a-InGaZnO (In:Ga:Zn = 5:1:6), Zn atom (bonded to 4 O; 2.90 Å from the defect) at an O vacancy (charge 0; the missing O was bonded to 1 In, 1 Ga and 2 Zn; nearest metals Ga at 1.5 Å, In at 2.0 Å, Zn at 2.1 Å, Zn at 2.8 Å and Zn at 2.9 Å) / HSE06 on r2SCAN geometries (remark: such values missed their lab check; a learned potential made the glass) / quadrupole coupling C_Q of ⁶⁷Zn 38.2 MHz
AlH2I* → AlHI* + H* on Mo(110) / rev-vdW-DF2 (remark: this method puts whole depositions too far uphill; a bond is so stretched that an adsorbate may be little more than its pieces; an adsorbate has partly split) / reaction energy (each species adsorbed separately) -0.07 eV
clean Ru(0001), reaction [C2H2N3]H* + HfCp(NMe2)3 → [C2H2N3]Hf(C5H5)(NMe2)2* + HNMe2 (HfCp(NMe2)3 = (cyclopentadienyl)tris(dimethylamido)hafnium) at a full inhibitor layer of 1,2,4-triazole (bound by triazole → C2H3N3*; 3.8 per nm²), in-plane cell area 1.57 nm² / r2SCAN+rVV10 / Bader charge of the reacting H atom at the transition state 0.48 e / Bader charge of the reacting Hf atom at the transition state 2.42 e
gaseous MnH(CO)2, name: dicarbonylhydridomanganese / ωB97M-V//ωB97X-D3(BJ) (remark: spin-contaminated) / C 2p share of the extra electron's orbital in the relaxed anion 44 % / O 2p share of the extra electron's orbital in the relaxed anion 25 % / Mn 3d share of the extra electron's orbital in the relaxed anion 25 % / share of the extra electron's orbital in the relaxed anion that lies outside the free atoms' occupied shells 6 % / root-mean-square radius of the extra electron's orbital in the relaxed anion 1.8 Å
O vacancy at the 180° domain wall on (010) in polar orthorhombic (Pca2₁) HfO2, with the tetragonal pattern reversed and the polar layers in register, which is locally Pbca, at +1% biaxial strain across the polar axis, charge +2, defect at (0.25, 0.25, 0.25) of the non-polar parent's cell, 4-fold O site, one defect per 53 Å² of wall, wall moving with oxygen crossing the cation plane / PBEsol on r2SCAN+rVV10 geometries (remark: not checked against measurements) / barrier for the same area of wall without the defect 0.836 eV
gas-phase dissociation P(CF3)2⁺ (rearranged) → P(CF3) + CF3⁺ / ωB97M-V//ωB97X-D3(BJ) (remark: not checked against measurements) / dissociation energy at 0 K 3.35 eV
HCl(ads) on bare monoclinic-phase ZrO2(-111), coverage 0.75 per nm², reacted: split into Cl (on Zr) and H (on O), 1 Cl-H bond opened / HSE06-D3//r2SCAN+rVV10 (remark: not checked against measurements) / reactive adsorption energy from the gas (negative if exothermic) -2.18 eV
amorphous InGaZnO4 of low density (5.53 g/cm³), In atom (neighbours O at 2.11, 2.12, 2.17, 2.21 and 2.31 Å; H at 1.91 Å; nearest metal Ga at 3.27 Å; 1.92 Å from the defect) at interstitial H (charge -1; as H on metal; nearest metals In at 1.9 Å, In at 2.0 Å, Zn at 2.2 Å, Ga at 3.2 Å and Zn at 3.3 Å) / r2SCAN ΔSCF (remark: not checked against measurements; a learned potential made the glass; usually not the lowest form at this charge; without the cell's charged background, about 0.2 eV higher per unit of positive charge) / core-level In 3d binding-energy shift (relative to its element's mean in the defect-free film) -0.36 eV
excess Ir atom in non-crystalline Ru70Ta30, seeded in the largest open-volume sites and relaxed, site-averaged / r2SCAN (remark: not checked against measurements; a learned potential made the glass) / solution energy (against bulk Ir) -0.36 eV / solution energy at the easiest hop's saddle (against bulk Ir) 1.58 eV
cubic Dy2O3, O-site C (CO), chemical potentials referenced to the elemental phases / r2SCAN with HSE06 band edges (remark: the guest's 4f shell is frozen; not checked against measurements) / formation energy with Fermi level in mid gap 8.75 eV / most stable charge with Fermi level in mid gap 2 e
GeLuNi [No. 62], r2SCAN-optimized geometry with lattice parameters b < a < c / LAK / ballistic conductance per area (across the (111) plane) 0.522 ×10¹⁵ S/m²
gaseous AlEtCl, name: chloro(ethyl)aluminium / ωB97M-V//ωB97X-D3(BJ) / Al 3s share of the extra electron's orbital in the relaxed anion 37 % / Al 3p share of the extra electron's orbital in the relaxed anion 29 % / C 2p share of the extra electron's orbital in the relaxed anion 14 % / Cl 3p share of the extra electron's orbital in the relaxed anion 6 % / share of the extra electron's orbital in the relaxed anion that lies outside the free atoms' occupied shells 7 % / root-mean-square radius of the extra electron's orbital in the relaxed anion 2.1 Å